r2SCAN gives a Zn atom (neighbours O at 1.92, 1.96, 2.11 and 2.20 Å; nearest metal Ga at 2.78 Å; 2.53 Å from the defect) at interstitial H (charge +1; as a hydroxyl; nearest metals Zn at 2.4 Å, Zn at 2.5 Å, Zn at 2.5 Å, In at 2.7 Å and Ga at 2.9 Å) in am-InGaZnO4 (remark: such values missed their lab check; a learned potential made the glass) a ⁶⁷Zn quadrupolar coupling constant C_Q of 29.9 MHz and an EFG asymmetry parameter η of 0.77.